DFT results

When chromium trifluoride (R-3c) is calculated with r2SCAN meta-GGA, the mean atomic volume is 12 Å³/atom.

We ran r2SCAN meta-GGA on Pb2Sb2O7 (Ima2) and found that its modulus of rigidity is 73 GPa and its Young's modulus of elasticity is 185 GPa.

When Rb3AlO3 (C2/m) is calculated with DD-RSH-CAM with spin-orbit coupling, the calculated bandgap is 6.5 eV.

When Sn₆Mn₆Mg (P6/mmm) is calculated with r2SCAN+DMFT at 600 K with a fixed double counting, paramagnetic, from the conductivity under 0.5 eV, the plasma energy from the DMFT conductivity integrated up to 0.5 eV is 3.36 eV.